DFT (PBE) run on Ni6InAs (#123) (remark: doubtful) finished: DOS within ~0.2 eV of EF = 0.633 states/eV per atom
DFT (PBE) run on NbMn2Al (#225), at the lattice parameters of VMn2Al finished: DOS within ~0.2 eV of EF = 0.734 states/eV per atom, avg. Fermi velocity vF = 2.518 10⁵ m/s, spin polarization near the Fermi level = -86.49 %, maximum site-projected spin moment = 1.122 μ_B, Drude plasma energy ħω_p averaged over directions = 3.296 eV, orientation-averaged ρλ product = 12.90 10⁻¹⁶ Ω m²
DFT (PBEsol) run on PtCoGeSi (#4) finished: DOS within ~0.2 eV of EF = 0.539 states/eV per atom
DFT (PBEsol) run on Mo2RhNiAl4 (#166), 12 GPa finished: DOS within ~0.2 eV of EF = 1.058 states/eV per atom
DFT (PBE) run on Mn2PtNi5 (Cmmm) finished: DOS within ~0.2 eV of EF = 0.976 states/eV per atom, spin polarization near the Fermi level = 11.16 %, maximum site-projected spin moment = 3.148 μ_B
DFT (PBEsol) run on Ta2Nb2CN3 (#139), +3% biaxial strain parallel to (001), zero out-of-plane strain finished: DOS within ~0.2 eV of EF = 0.482 states/eV per atom, energy difference ΔE with respect to the unstrained lattice = 46.67 meV atom⁻¹, direction-averaged in-plane stress σip (positive for tension) = 21.95 GPa
r²SCAN+rVV10 run on PtIr3Ge2Si2 (#38), at the lattice parameters of PtNi3Ge2Si2 finished: DOS within ~0.2 eV of EF = 0.569 states/eV per atom
DFT (PBEsol) run on Heusler ScCu2In finished: DOS within ~0.2 eV of EF = 0.386 states/eV per atom, avg. Fermi velocity vF = 6.109 10⁵ m/s